DFT results

| Formula | Symmetry | Case | Functional | Remark | Result |
|---|---|---|---|---|---|
| solid Os(C5Me5)(C10H11) (C10H11 has SMILES [CH2-]C(C)=Cc1ccccc1) | - | molecular crystal, space group P21/c, 4 formula units per primitive cell, hypothetical packing copied from the Ru analogue | r2SCAN+rVV10//rev-vdW-DF2 | the same calculation in rev-vdW-DF2 missed its lab check on differences between like compounds | static sublimation energy (no vibrations) 125.7 kJ/mol; sublimation enthalpy at 298 K (estimated as the static energy minus 2RT) 120.8 kJ/mol |
| OH-terminated SiO2(101) (α-cristobalite, single silanols, 4.9 OH nm⁻²) | - | etch step (*NH)SiF3 + HCl(g) → *NH2 + SiClF3(g) (HCl breaking the last Si-N back bond), lateral cell size: 1.63 nm² | RPBE//r2SCAN+rVV10 | r2SCAN+rVV10 missed its lab check on barriers; a higher saddle may lie on the way; the reference surface relaxed to a lower form; the saddle covers only a later part of the step; the saddle covers only part of the step | reverse barrier (from the adsorbed products) 0.11 eV |
| C diffusion along the coincidence interface of Ir(111) with N-terminated wurtzite AlN(000-1) | - | matched at 4:3 surface cells, rotated by 30°, AlN strained by 1% and 1% | r2SCAN | this method missed its lab check; an idealized interface | migration barrier of the interstitial C (along [-101]) 0.98 eV; migration barrier of the interstitial C (along [1-21]) 0.98 eV |
| amorphous indium-gallium oxide (1:2 In:Ga) | - | In atom (bonded to 5 O at 2.05 to 2.16 Å), defect-free, melt-quenched sample 6 | r2SCAN with semicore states | such values missed their lab check, which had only other elements; a learned potential made the glass | quadrupole coupling C_Q of ¹¹⁵In 96 MHz |
| a 2-atom Re cluster on bare MgO(100) | - | lowest form found, unreacted with the surface | rev-vdW-DF2 | the same calculation in r2SCAN+rVV10 missed its lab check | binding energy per atom against isolated adatoms (positive if bound) 2.03 eV; energy to detach one atom as an isolated adatom 4.06 eV; energy per atom relative to the bulk metal 5.10 eV; binding energy per atom against free atoms (positive if bound) 2.98 eV |
| am-In2O3 | - | In atom (with a share of the trapped electrons; neighbours O at 2.09, 2.09, 2.14 and 2.63 Å; nearest metal In at 2.88 Å; 2.19 Å from the defect) at an O vacancy (charge 0; the missing O was bonded to 4 In; nearest metals In at 1.7 Å, In at 2.2 Å, In at 2.3 Å, In at 2.6 Å and In at 3.8 Å) | HSE06 on r2SCAN geometries | such values missed their lab check, which had only other elements; a learned potential made the glass; it may ionize in a larger cell; includes a lasting rearrangement of the glass | quadrupole coupling C_Q of ¹¹⁵In 236 MHz; field-gradient asymmetry η 0.72 |
| adsorbate-free Rh(111) surface | - | ordered monolayer of the phosphonic acid C18H39O3P (R-PO(OH)2 → RPO3* + H2, R = octadecyl), 4.02 molecules per square nanometre, with 1 in the computational cell | rev-vdW-DF2 | - | number of gauche bonds in the tails 0 per cell; mean number of bonds to the surface 3 per molecule; mean bond length from the molecule's O to the surface's Rh 2.05 Å |
| Pca2_1 ZrO2(111) ferroelectric capacitor with Pd(111) electrodes under short-circuit boundary conditions | - | 6 cation planes thick, fcc Pd strained to fit the film, abrupt single-domain model, polarization counted from cubic fluorite, at the interface that the polarization points toward | r2SCAN+rVV10 | not checked against measurements | distance from the film's outermost cations to the electrode's first plane 2.73 Å; buckling of the electrode's first plane 0.25 Å; Bader charge of the nearer half of the electrode -1.16 e/nm²; mean Bader charge of the film's outermost O -1.25 e; greatest height of the film's O beyond its outermost cations 0.81 Å |
| clean AlN(10-10) | - | C atom (in C4H10AlO; bonded to 3 H and C; one of 2 alike) of reacted AlMe2(OiPr) (split into C4H10AlO (on Al and N) and CH3 (on Al)), coverage 0.59 × 10¹⁴ cm⁻² | HSE06 ΔSCF on r2SCAN+rVV10 geometries | not checked against measurements; other products may be lower | core-level C 1s binding-energy shift (relative to C bonded to 3 H and C in gaseous AlMe2(OiPr)) -0.54 eV |
| Hf0.5Zr0.5O2 + 3.12 at.% Ba (cation basis), orthorhombic Pbca, antipolar, with 1.56% of O sites empty to balance the dopant charge | - | polar-phase (111) in-plane lattice, ε_∥ = -3%, this phase in its lowest-energy epitaxial orientation, single quasirandom Zr16Hf15BaO63 supercell | r2SCAN+rVV10 | - | volume per cation site 32.60 Å³; mean in-plane stress (positive if tensile) -11.2 GPa |
| amorphous indium-zinc oxide (1:1 In:Zn) | - | O atom (bonded to 3 In; 2.57 Å from the defect) at interstitial H (charge -1; as a hydroxyl; nearest metals In at 2.6 Å, In at 2.7 Å, In at 3.2 Å, In at 3.2 Å and In at 3.4 Å) | HSE06 on r2SCAN geometries | such values missed their lab check; a learned potential made the glass; it may ionize in a larger cell; metals trap two of the electrons, and in HSE06 such forms are almost never as stable as charge +1 | quadrupole coupling C_Q of ¹⁷O 5.26 MHz |
| anatase TiO2(001) ALD starting surface with 4.7 terminal hydroxyls (OH) per nm² | - | reaction O-Ti(OiPr)3* → O-TiH(OiPr)2* + Me2C=O (β-hydride elimination; following O-H* + Ti(OiPr)4 → O-Ti(OiPr)3* + iPrOH; the grafted Ti is bonded to one O and one OH of the surface), 1.28 nm² simulation cell | rev-vdW-DF2//r2SCAN+rVV10 | not checked against measurements; the path ends above the lowest product, and the step's own rise may be far lower; the saddle may be that of another motion | overall barrier (largest rise from any state to a later one, desorption included) 2.53 eV |
| CuInP2S6-type monolayer of CuBiP2Se6 | - | antipolar, every other row of unit cells flipped, at the polar lattice constant | r2SCAN+rVV10 | not checked against measurements | energy relative to the polar form -30.9 meV per 10-atom cell |
| amorphous In-Ga-Zn oxide (In:Ga:Zn = 10:1:1) | - | O atom (neighbours Ga at 1.89 Å (which has 4 O), In at 2.19 Å (5 O), In at 2.20 Å (5 O), In at 2.51 Å (6 O)), defect-free, quenched sample 5, 1 eV broadening, energy scale calibrated to ZnO's measured peak | LAK with a full core hole on r2SCAN geometries | such values missed their lab check; a learned potential made the glass | onset of the O K-edge absorption (where the cross-section reaches 0.25 Mb) 531.69 eV; centroid of the O K-edge absorption (over 528 to 548 eV) 538.23 eV; peak energy of the O K-edge absorption (1st of 3 peaks) 533.3 eV; peak energy of the O K-edge absorption (2nd of 3 peaks) 536.9 eV; peak energy of the O K-edge absorption (3rd of 3 peaks) 544.7 eV |
| α-alumina | - | Hg_Al defect, charge +2, spin 1/2, about C1 symmetry, nucleus: O with 3 Al at 1.92 to 2.10 Å and 1 Hg at 2.05 Å, 2.69 Å from the atom with the most spin | HSE06 | - | principal ¹⁷O hyperfine value (smallest in size) 0.94 MHz; principal ¹⁷O hyperfine value (middle in size) 1.37 MHz; principal ¹⁷O hyperfine value (largest in size) -25.3 MHz; core-polarization part of the isotropic ¹⁷O hyperfine coupling 6.84 MHz |
| monoclinic hafnium oxide | - | Rh_i defect, most stable geometry for each charge state | DD-r2SCAN | not checked against measurements | relaxation volume (charge +1, Fermi level at the valence band top) 10.2 Å³; relaxation volume (charge +1, Fermi level at the conduction band bottom) 11.4 Å³; slope of the formation energy with tensile biaxial strain in the (001) plane (charge +1, Fermi level at the valence band top) -219 meV/%; slope of the formation energy with tensile strain under uniaxial stress along [100] (charge +1, Fermi level at the valence band top) -124 meV/% |
| polar orthorhombic (Pca21) HfO2 with Al on 12.5% of the cation sites and Mo on 6.25% of the cation sites | - | stress-free, one quasi-random Hf26Al4Mo2O64 cell, uniform polarization reversal with the polar and spacer layers swapping roles | r2SCAN+rVV10 | - | volume per cation site (at the transition state) 33.82 Å³; calculated band gap (at the transition state) 2.30 eV |
| BN | F-43m | interstitial B, net spin 0 μB at charge +3 and 1 μB at charge +2 | r2SCAN | one charge is never the lowest (negative U); such values missed their lab check | relaxation energy (charge +3, from the geometry of charge +2) 2.13 eV |
| Ru(0001)-p(2×2)-O (θ = 1/4, hcp sites) | - | C atom (bonded to 2 H, C and Zn; C-C 1.52 Å, C-Zn 1.95 Å) of intact adsorbed ZnEt2, coverage 0.57 × 10¹⁴ cm⁻² | r2SCAN ΔSCF on r2SCAN+rVV10 geometries | its lab check passed, but had no case like this; at best metastable, as a reacted form is lower | core-level C 1s binding energy (from the Fermi level, calibrated to one measured line) 283.19 eV |
| otherwise clean Si(001)-(2×1) surface | - | band of the bend of SiH bonded to two Si and Sn (the higher in wavenumber of 2 such; one mode per cell) at the reacting site before the step H* + H* → H2(g) (at the two atoms of one dimer (Si-H and Sn-H)), slab model with a cell area of 2.4 nm² | rev-vdW-DF2 | - | harmonic wavenumber 600 cm-1 |
| Ni(CH2CHCH2)2 adsorbed on Si-terminated NiSi2(111) precovered with 15.6 Si per nm² | - | 1.15 nm² cell | rev-vdW-DF2 | this method missed its lab check on clean surfaces | adsorption energy (negative if bound) -1.97 eV; change in adsorption energy from the clean surface (positive if weaker) 0.92 eV |
| C vacancy near the SiO2/4H-SiC(1-100) interface | - | 0.2 Å into the 4H-SiC from interface 1, at a site bonded to 1 O + 3 Si, Fermi level at the VBM of 4H-SiC, against graphite | HISS | one site in one model; the defect moves or rebonds away from this site; its rebonding leaves an atom further out short of a bond; not converged with the cell's size; not checked against measurements | formation energy (charge -2) 6.45 eV |
| polar orthorhombic Hf0.5Zr0.5O2 (space group 29) with cation-site Gd at 12.5% and compensating O vacancies on 3.12% of the O sublattice | - | polar-phase (111) in-plane lattice, ε_∥ = 0%, this phase in its lowest-energy epitaxial orientation, single quasirandom Hf14Zr14Gd4O62 supercell | r2SCAN+rVV10 | not checked against measurements | shortest edge of the pseudocubic cell 5.095 Å; middle edge of the pseudocubic cell 5.145 Å; longest edge of the pseudocubic cell 5.261 Å |
| the reaction W(CH3)6* → W(CH3)5* + CH3* on Si-terminated tetragonal WSi2(112) precovered with 4.8 I per nm² | - | 1.24 nm² cell | harmonic transition-state theory on RPBE//rev-vdW-DF2 | the barrier may be too high, as the path starts above the reactants' lowest state; the surface itself rearranges; the layer rearranges into a higher form than its reference, and a lower one may exist; the path may rise further; only an estimate, as no saddle converged; may be too fast, as any rise to the separated fragments isn't counted | log10 of the reaction probability per collision from the gas (300 °C, if the layer doesn't block it) -24.0 |
| flat-constrained layered hexagonal Zn0.67Mg0.33O with 2.08% Se substitution on the anion sublattice | - | fully relaxed Zn32Mg16O47Se supercell, one special quasi-random structure | r2SCAN | not checked against measurements | energy relative to the wurtzite phase 75.3 meV per formula unit |
| amorphous In-Ga oxide (In:Ga = 1:1) | - | 36 In atoms, defect-free, quenched sample 7 | r2SCAN with semicore states | such values missed their lab check, which had only other elements; a learned potential made the glass | mean size of the quadrupole coupling C_Q of ¹¹⁵In (over all) 237 MHz; mean size of the quadrupole coupling C_Q of ¹¹⁵In (over the 16 bonded to 5 O) 252 MHz; mean size of the quadrupole coupling C_Q of ¹¹⁵In (over the 19 bonded to 6 O) 217 MHz |
| dissociation of adsorbed Si2H6 into SiH3SiH2* and H* on Si-terminated TaSi2(10-12) bearing 7.9 CH3 per nm² | - | periodic surface cell of 1.53 square nanometres | optB88-vdW//rev-vdW-DF2 | the same calculation in rev-vdW-DF2 missed its lab check on clean surfaces' barriers; the surface itself rearranges; an adsorbed state may be short-lived; it may split as it lands; the layer has a lower arrangement that the search missed; the layer rearranges into a higher form than its reference, and a lower one may exist; the barrier may be too low, as DFT didn't follow the whole path | activation barrier from the adsorbed reactant 0.49 eV |
| HfF4(100) with one added HfF4 unit | - | reaction Hf* + 4 F* + 4 SiBr4(g) → HfBr4(g) + 4 SiFBr3(g) at the added Hf atom (originally bonded to 6 F), 1.52 nm² cell | RPBE//r2SCAN+rVV10 | r2SCAN+rVV10 missed its lab check on which materials etch | overall reaction energy per atom removed -1.02 eV |
| Ta | Im-3m | Bi migration by the vacancy mechanism, on Ta's site, paired with a vacancy of Ta | r2SCAN | not checked against measurements | migration barrier (in all three dimensions) 1.13 eV; top of the highest hop in which the guest moves (above the lowest guest-vacancy pair) 0.53 eV; solute-vacancy binding energy (positive if they attract) 0.56 eV |
| zirconium disilicide (ZrSi2) | Cmcm | C49, cell axes c < a < b, [001] tensile loading with transverse stresses relaxed to zero | PBEsol | the same calculation in r2SCAN missed its lab check; in r2SCAN an instability sets in before the peak | ideal tensile strength (first peak of the true stress) 25.9 GPa |
| the third transition state in the aqueous oxidation of the Si-Ge bond of SiH(OH)2-GeH3 (a cluster model of SiGe) by H2O2 with F⁻ | - | 3 further explicit waters, etchant at 1 mol/L, its parts already together, multistep oxidation; at this point: Ge-O forms, O-O breaks and 2 H transfers | B3LYP-D4/C-PCM | - | Si-Ge distance (bond to the leaving group) 4.282 Å; magnitude of the imaginary frequency 487 cm-1 |
| Ru2Al3 | I4/mmm | Ge migration by the vacancy mechanism, on Al's site, paired with a vacancy of Al | optB86b-vdW on r2SCAN geometries | not checked against measurements; an upper bound; activation energies built on it missed their lab check | migration barrier (within the (001) plane) 0.89 eV; upper bound on the migration barrier (in all three dimensions) 3.22 eV; top of the highest hop in which the guest moves (above the lowest guest-vacancy pair) 0.85 eV |